Formula, System, Functional, Result
the second transition state in the aqueous cleavage of the In-O bond of InF2(H2O)-OIn(OH)2(H2O) (a cluster model of In2O3) by HF, "3 further explicit waters, etchant at 1 mol/L, a path on which the metal first binds the new group; at this point: In-O breaks and H transfer", ωB97M-V/SMD//B3LYP-D4, Wiberg bond index (WBI) for the In-O bond to the departing group 0.07; partial charge on the central In from IAO population analysis 1.67 e; IAO-derived partial atomic charge on the O being displaced -0.90 e
the intermediate in the aqueous cleavage of the In-O bond of In(OH)F(H2O)-OIn(OH)2(H2O) (a cluster model of In2O3) by F⁻, "3 further explicit waters, etchant at 1 mol/L, a path on which the metal first binds the new group; at this point: with the bond whole and a new group other than water on the metal", ωB97M-V/SMD//B3LYP-D4, Wiberg bond index (WBI) for the In-O bond to the departing group 0.35; partial charge on the central In from IAO population analysis 1.60 e; IAO-derived partial atomic charge on the O being displaced -0.91 e
"1st TS of In-O scission in In₂O₃ wet etching (etchant HF, water solvent, cluster model InF₂(H₂O)-OIn(OH)₂(H₂O))", "3 further explicit waters, etchant at 1 mol/L, a path on which the metal first binds the new group; at this point: In-F forms", ωB97M-V/SMD//B3LYP-D4, Wiberg bond index (WBI) for the In-O bond to the departing group 0.42; partial charge on the central In from IAO population analysis 1.69 e; IAO-derived partial atomic charge on the O being displaced -0.89 e; In-F Wiberg bond order (forming bond) 0.08
"first transition state in the aqueous cleavage of the In-O bond of In(OH)2(H2O)-OGa(OH)2(H2O) (a cluster model of an oxide of In, Ga, Zn or Sn, such as IGZO or ITO) by H3PO4", "3 further explicit waters, etchant at 1 mol/L, a path on which the metal first binds the new group; at this point: In-O forms", ωB97M-V/SMD//B3LYP-D4, Wiberg bond index (WBI) for the In-O bond to the departing group 0.36; partial charge on the central In from IAO population analysis 1.62 e; IAO-derived partial atomic charge on the O being displaced -0.85 e; In-O Wiberg bond order (forming bond) 0.07